Calculated properties

## 3R-NbSe$_2$ in No. 160
GFN1-xTB (tight binding) results
remark: doubtful: it relaxed to a cell whose proportions differ from the given one's by over 8%
density of states within about 0.2 eV of the Fermi energy: 1.500 states/eV per atom
Fermi-surface average of v$_F$: 1.226 10⁵ m/s

## CMoNTa in No. 44
LDA+SOC results
density of states within about 0.2 eV of the Fermi energy: 0.083 states/eV per atom